Simulation summary

formula	symmetry	functional	result
Ca2PdPt4Ge3	P-4m2	r²SCAN	width of the energy range where the principal components of Re ε differ in sign 0.00 eV; average imaginary part of the interband relative permittivity (800–2500 nm) 36
Bi$_{2}$Ir$_{2}$Zr$_{5}$	Cmce	r²SCAN	DOS at the Fermi level (SOC included) 0.71 per eV per atom
Fe$_{2}$In$_{2}$O$_{7}$	Fd-3m	r2SCAN+U	NN Fe–O separation 1.92 angstrom; NN In–O separation 2.13 angstrom
Sb$_{4}$TaV$_{4}$	I4/m	r²SCAN	average spin moment per V atom including induced moments 1.36 Bohr magnetons